| crystal | space group | case | theory | remark | result |
|---|---|---|---|---|---|
| wolframite-type GaTaO4 | - | - | DFT (LDA) | doubtful | harmonic mean of the directional hole effective masses 1.978 mₑ |
| cubic zirconium palladium platinum germanide Zr4PdPt3Ge4 | P-43m | - | DFT-HSE06 | - | crystallographic density Dx 9.649 g/cm^3; average nearest-neighbor distance 2.656 Å; unit-cell edge length a 6.143 Å; average distance from the Zr site to its 4 nearest neighbors 2.660 Å |
| monoclinic magnesium strontium tungsten oxide Mg2SrWO6 | C2/m | - | PET-MAD-S 1.6 (machine-learned potential) | - | minimum optical phonon frequency ω_min at the Γ point (imaginary modes negative) -66.18 cm-1 |
| cubic copper indium carbide Cu3InC | Pm-3m | fixed Ni3InC cell | DFT-r2SCAN | doubtful | minimum optical phonon frequency ω_min at the Γ point (imaginary modes negative) 75.85 cm-1 |